## low-density amorphous InGaZnO4 (5.24 g/cm³), O atom (bonded to 1 In, 1 Ga and 1 Zn at 1.84 to 2.08 Å) (the higher in coupling of 2 such), quenched sample no. 5, free of defects
r²SCAN with semicore states results
remark: such values missed their lab check; a learned potential made the glass
quadrupole coupling C_Q of ¹⁷O: 4.43 MHz